Computed values

[r2SCAN] NiAlSn (F-43m), lattice fixed to that of NiAlGe: avg. NN distance rNN = 2.419 Å, ⟨d⟩ from the Sn site to its 4 NNs = 2.419 Å
[PBEsol+DMFT] γ′-TiCo3, (110)-plane biaxial strain: +3%: largest long-lived d-shell local moment in the paramagnetic state = 0.426 Bohr magnetons, largest instantaneous d-electron local moment = 1.617 Bohr magnetons, quasiparticle mass enhancement factor m*/mb = 1.719
[r2SCAN] BaSr2Mg3O6 (C2), under +4.5% shear between [100] and [010]: calculated direct band gap = 3.825 eV
[DD-r²SCANH] Rb2GeH5F (I4mm), on the lattice of Rb2SiH5F: calculated direct band gap = 4.822 eV
[r2SCAN] SiP2O7 (P63/m): length of lattice vector a = 4.717 Å, unit cell dimension c = 12.01 Å, crystallographic density Dx = 2.901 g/cc [experiment: SiP2O7 (AIII, monoclinic, P21/c): density = 3.046 g/cm³ (single crystal, X-ray density, X-ray diffraction)]
[PBEsol] La2CdZnBi2O2 (P-4m2): crystallographic density Dx = 8.417 g/cc, avg. NN distance rNN = 2.645 Å, length of lattice vector a = 4.289 Å, unit cell dimension c = 9.712 Å, ⟨d⟩ from the Bi site to its 4 NNs = 2.878 Å
[PBEsol] CaPbP2O8 (C2/c), lattice fixed to that of CaGeP2O8: onset of the high-absorption region (α ≥ 10/μm) = 3.135 eV, 589 nm reflectivity = 12.42 %, index of refraction n for 589 nm light = 2.088, optical constant k at λ = 589 nm = 0.000, index of refraction n for 193 nm light = 1.856, optical constant k at λ = 193 nm = 0.247
[SCAN] ZrCo6Ge4Si2 (P-6m2), (0001)-plane biaxial strain: +1%: density of states within about 0.4 eV of the Fermi energy = 0.527 states/eV per atom
[SevenNet-0 (machine-learned potential)] W2CoCuAl4 (R-3m) (remark: without LO-TO splitting): highest Γ-point phonon frequency = 304 cm^-1
[r²SCAN+D3(BJ)] TiPt2S4Te2 (C2/m) (remark: doubtful: the gap is so narrow that the bands may be inverted): CBM effective mass = 1.26 m₀
[r²SCAN+D3(BJ)] HfSeHBr (R3m): formation energy from the elements = -1.36 eV atom⁻¹
[r²SCAN+D4] Mg4CdZnS6 (P2/m), pressurized to 4 GPa: directional harmonic mean hole mass ⟨1/mh*⟩⁻¹ = 0.749 m₀